Calculated properties

- tetragonal Co2ZrGe2 (I4/mmm, No. 139): MACE-MPA-0 (machine-learned potential) shear modulus (Hill average) 73.52 GPa, Young's modulus (Hill average) 193.8 GPa, elastic constant C11 234.1 GPa, elastic constant C12 119.2 GPa, elastic constant C13 156.3 GPa, elastic constant C33 295.0 GPa
- BaSrPb4 (P21/m), 2 + 2 superlattice: r2SCAN meta-GGA shear modulus (Hill average) 16.71 GPa, Young's modulus (Hill average) 42.93 GPa, Poisson's ratio (Hill average) 0.284, longitudinal speed of sound in a polycrystal 2.635 km/s, transverse speed of sound in a polycrystal 1.447 km/s, elastic Debye temperature 144.7 K